Computed values

| Compound | Space group | System | Theory | N(E) within ~0.2 eV of E$_{F}$ [states/eV per atom] | Average v$_{F}$ [10⁵ m/s] |
|---|---|---|---|---|---|
| TaMo | Pm-3m | on the lattice of WMo | DFT (LDA) | 0.543 | 8.667 |